DFT results

Task: estimate the MACE-MPA-0 (machine-learned potential) result for Zr3N4 [No. 220].
Answer: B0 65 GPa
In experiments on Zr3N4 (cubic (c-Zr3N4), I-43d), the bulk modulus is 219 GPa.

Q: What does DFT (PBEsol) give for HfSiC2 [No. 156]?
A: The B0 is 175 GPa.

Q: What does MACE-MPA-0 (machine-learned potential) give for Cs5Sr2As3 [No. 139]?
A: The B0 is 17 GPa.

Task: estimate the SevenNet-0 (machine-learned potential) result for MnFe2CoB2 [Cm].
Answer: B0 189 GPa

Task: estimate the DFT (PBEsol) result for TaW2Mo2C5 [No. 187].
Answer: B0 372 GPa

Task: estimate the PET-OMat-S (machine-learned potential) result for Ta2WC3 [No. 139].
Answer: B0 325 GPa

Task: estimate the PBE+D3(BJ) result for SiSSe [No. 156] (lattice fixed to that of GeSSe).
Answer: B0 29 GPa

Q: What does SevenNet-0+D3(BJ) (machine-learned potential) give for Cs2CdTe2O6 [No. 166]?
A: The B0 is 42 GPa.

Task: estimate the SevenNet-l3i5 (machine-learned potential) result for ScBi2FeO6 [No. 146].
Answer: B0 104 GPa

Q: What does DFT-LDA give for Na3BiO4 [No. 121]?
A: The B0 is 51 GPa.

Q: What does DFT (PBE) give for Au?
A: The B0 is 140 GPa.
In the lab, it shows a bulk modulus of 165 GPa.

Q: What does PW91 give for rock-salt HfN [Fm-3m] (on the lattice of ScN)?
A: The B0 is 291 GPa.
Experiment gives unstrained HfN (Fm-3m) a bulk modulus of 260 GPa.

Q: What does DFT (PBE) give for InScNP [No. 156]?
A: The B0 is 87 GPa.

Task: estimate the DFT (PBE) result for Ag.
Answer: B0 92 GPa
When Ag (Fm-3m) is measured, the bulk modulus is 103.6 GPa (single crystal, from (C11+2C12)/3, ultrasonic).

Q: What does DFT (PBE) give for AuSn [No. 221]?
A: The B0 is 75 GPa.

Task: estimate the MACE-MPA-0 (machine-learned potential) result for MoNiSi2 [P4/mmm].
Answer: B0 252 GPa